First-principles data

Compound  Symmetry  Theory  Result
GdNi2SiH  Cmcm  r2SCAN  number of 5d electrons per gadolinium atom in filled states 2.3; occupied Gd 5d band center relative to the Fermi level -3.26 eV; number of 4f electrons per gadolinium atom in filled states 7.1; occupied Gd 4f band center relative to the Fermi level -5.21 eV; number of 3d electrons per nickel atom in filled states 8.9; occupied Ni 3d band center relative to the Fermi level -2.27 eV
YPdGa  P-62m  r2SCAN  number of 4p electrons per gallium atom in filled states 2.3; occupied Ga 4p band center relative to the Fermi level -2.45 eV
Mn(SO4)F  P-1  r2SCAN+U  number of 3d electrons per manganese atom in filled states 4.8; VBM-referenced center of mass of the occupied Mn 3d partial DOS -3.44 eV; number of 3p electrons per sulfur atom in filled states 1.2; VBM-referenced center of mass of the occupied S 3p partial DOS -6.74 eV; number of 2p electrons per oxygen atom in filled states 4.9; VBM-referenced center of mass of the occupied O 2p partial DOS -3.49 eV
CaAu2GaGe  P4/nmm  r2SCAN  number of 5d electrons per gold atom in filled states 9.6; occupied Au 5d band center relative to the Fermi level -5.24 eV; number of 4s electrons per gallium atom in filled states 1.3; occupied Ga 4s band center relative to the Fermi level -6.47 eV; number of 4p electrons per gallium atom in filled states 2.5; occupied Ga 4p band center relative to the Fermi level -3.34 eV
C22H18N4O4  P-1  r2SCAN+rVV10  number of 2p electrons per carbon atom in filled states 2.5; VBM-referenced center of mass of the occupied C 2p partial DOS -5.84 eV; number of 1s electrons per hydrogen atom in filled states 0.6; VBM-referenced center of mass of the occupied H 1s partial DOS -7.16 eV; number of 2p electrons per oxygen atom in filled states 4.7; VBM-referenced center of mass of the occupied O 2p partial DOS -4.15 eV
C10H26IKN2O6  P-1  r2SCAN+rVV10  number of 3p electrons per potassium atom in filled states 6.0; VBM-referenced center of mass of the occupied K 3p partial DOS -11.44 eV; number of 2p electrons per carbon atom in filled states 2.8; VBM-referenced center of mass of the occupied C 2p partial DOS -5.52 eV; number of 2p electrons per oxygen atom in filled states 4.8; VBM-referenced center of mass of the occupied O 2p partial DOS -3.11 eV
LiCaNp2O8  Cm  r2SCAN+U  number of 6d electrons per neptunium atom in filled states 1.6; VBM-referenced center of mass of the occupied Np 6d partial DOS -3.59 eV; number of 5f electrons per neptunium atom in filled states 3.5; VBM-referenced center of mass of the occupied Np 5f partial DOS -1.99 eV; number of 2p electrons per oxygen atom in filled states 4.5; VBM-referenced center of mass of the occupied O 2p partial DOS -2.48 eV
Ho3Cu4Si4  Immm  r2SCAN  number of 5d electrons per holmium atom in filled states 2.4; occupied Ho 5d band center relative to the Fermi level -2.84 eV; number of 3d electrons per copper atom in filled states 9.7; occupied Cu 3d band center relative to the Fermi level -3.49 eV; number of 3p electrons per silicon atom in filled states 3.2; occupied Si 3p band center relative to the Fermi level -3.00 eV